Simulation summary

crystal & space group & method & result & experiment \\
\hline
Pt3Ba3F16 & #2 & DFT (r2SCAN) & crystal density 6.38 g cm⁻³; energy relative to the most stable decomposition products 46 meV/atom; E_coh 4.36 eV/atom & - \\
Gd5Pt2In4 & Pbam & DFT (r2SCAN) & crystal density 9.93 g cm⁻³; E_coh 4.63 eV/atom; total DOS at the Fermi energy 0.51 per eV per atom & - \\
hafnium carbide (HfC) & #164 & DFT (r2SCAN) & crystal density 12.50 g cm⁻³; energy relative to the most stable decomposition products 111 meV/atom; E_coh 7.96 eV/atom; total DOS at the Fermi energy 0.13 per eV per atom & HfC (Fm-3m): density = 12.6 g/cm³ (298 K); HfC (NaCl-type, Fm-3m): cohesive energy = 7.985 eV per atom \\
LuMoF6 & P4/m & DFT (r2SCAN) & crystal density 4.43 g cm⁻³; energy relative to the most stable decomposition products 52 meV/atom; E_coh 5.35 eV/atom & - \\
BaCeF6 & Cmme & r²SCAN+U & crystal density 4.86 g cm⁻³; energy relative to the most stable decomposition products 9 meV/atom & BaCeF6 (hexagonal): density = 5.62 g/cm³ (X-ray density) \\
NaMoSi2O6 & C2/c & DFT (r2SCAN) & crystal density 4.07 g cm⁻³; E_coh 5.90 eV/atom & - \\
FeCo6Li13O20 & #8 & r²SCAN+U & crystal density 4.28 g cm⁻³ & - \\
IrLi4O5 & #87 & DFT (r2SCAN) & crystal density 5.78 g cm⁻³; E_coh 4.40 eV/atom & - \\
MoCr3La2Sr2O12 & #12 & DFT (r2SCAN) & crystal density 6.28 g cm⁻³; energy relative to the most stable decomposition products 14 meV/atom; E_coh 6.05 eV/atom & - \\
CuZr5Ge3 & #193 & DFT (r2SCAN) & crystal density 7.29 g cm⁻³; energy relative to the most stable decomposition products 49 meV/atom; E_coh 5.62 eV/atom; total DOS at the Fermi energy 0.67 per eV per atom & - \\
Os3W & #194 & DFT (PBE) & crystal density 21.30 g cm⁻³; E_coh 8.46 eV/atom; total DOS at the Fermi energy 0.83 per eV per atom & - \\
NbCu2KS4 & #40 & DFT (r2SCAN) & crystal density 3.41 g cm⁻³; energy relative to the most stable decomposition products -8 meV/atom; E_coh 4.36 eV/atom & - \\